First-principles data

With r2SCAN meta-GGA, we obtain for Ca2Os2Ge2C (space group C2/m) an interband ε2 (0.5 eV) of 17, an interband ε2 (0.75 eV) of 23, an interband ε2 (1 eV) of 16, an interband ε2 (1.25 eV) of 13, an interband ε2 (1.5 eV) of 14 and an interband ε2 (2 eV) of 9.8.